Computed values

compound, space group, system, method, "r_min(Na–O), charge state q = +1 [Å]"
ZnInGaO4, R3m, interstitial Na, DD-RSH-CAM, 2.16